DFT results

Within DFT (r2SCAN), Ba₅Au₂O₈ (I4/mmm) is found to have a barium phonon band centre of 101 cm-1, a gold phonon band centre of 140 cm-1 and an oxygen phonon band centre of 353 cm-1.
Within DFT (r2SCAN), skutterudite RhP₃ is found to have a phonon band centre of 314 cm-1, a Debye temperature from the mean phonon frequency of 602 K, a largest gap in the phonon spectrum of 28 cm-1, a zero-point energy of 58.3 meV per atom and a specific heat capacity at constant volume cV (T = 298 K) of 0.417 J/(g K).
Within r²SCAN+U, ludwigite-type Ni₂GaO₂(BO₃) is found to have a nickel phonon band centre of 233 cm-1, a gallium phonon band centre of 232 cm-1, a boron phonon band centre of 899 cm-1 and an oxygen phonon band centre of 507 cm-1.
Within DFT (r2SCAN), delta-SrSiO₃ is found to have a strontium phonon band centre of 137 cm-1, a silicon phonon band centre of 585 cm-1 and an oxygen phonon band centre of 486 cm-1.
Within DFT (r2SCAN), K₂MgRuH₆ (P-3m1) is found to have a potassium phonon band centre of 108 cm-1, a magnesium phonon band centre of 272 cm-1, a ruthenium phonon band centre of 173 cm-1 and a hydrogen phonon band centre of 1014 cm-1.
ScCr₂VO₆ (R3) was studied in r²SCAN+U, where its scandium phonon band centre equals 286 cm-1, its chromium phonon band centre equals 311 cm-1, its vanadium phonon band centre equals 285 cm-1 and its oxygen phonon band centre equals 462 cm-1.
Co₇NiSi₁₆ (Fm-3m) was studied in DFT (r2SCAN), where its cobalt phonon band centre equals 252 cm-1, its nickel phonon band centre equals 232 cm-1 and its silicon phonon band centre equals 319 cm-1.
La₃WO₆(BO₃) (P6₃) was studied in DFT (r2SCAN), where its lanthanum phonon band centre equals 134 cm-1, its tungsten phonon band centre equals 197 cm-1, its boron phonon band centre equals 894 cm-1 and its oxygen phonon band centre equals 437 cm-1.